Task: estimate the RPBE ΔSCF on r²SCAN+rVV10 geometries result for an I atom (bonded to Hf, and to 3 Ir of the surface) of intact adsorbed HfI4 on Ir(111), with a quarter layer of O in fcc hollows (2×2) (coverage 0.98 per nm²) (remark: not checked against measurements; partly dissociated, with a bond stretched by over 18%; at best metastable, as a reacted form is lower; a bond of the surface opens).
Answer: I 3d5/2 core-electron binding energy shift (ΔCEBE) relative to I bound to Hf in an isolated HfI4 molecule once the adsorbate-free substrate's work function is added -1.00 eV

Q: What does r²SCAN ΔSCF on r²SCAN+rVV10 geometries give for an I atom (in H2HfI2N; bonded to Hf; one of 2 alike) of the adsorbed product of the step O-HfI3* + NH3 → O-HfI2(NH2)* + HI (earlier: HfI4 binds at O-H and loses I as HI) on low-cristobalite SiO2 (101) facet terminated by single silanols at 4.9/nm² (surface concentration Γ = 0.61 nm⁻²) (remark: not checked against measurements; the product may have lower forms)?
A: The I 3d5/2 binding energy minus that of I bonded to Hf in gaseous HfI4 is -1.01 eV, the initial-state contribution to the I 3d5/2 core-level shift relative to I bonded to Hf in gas-phase HfI4 is -0.67 eV and the screening contribution to the I 3d5/2 binding energy shift with respect to I bound to Hf in gaseous HfI4 is -0.34 eV.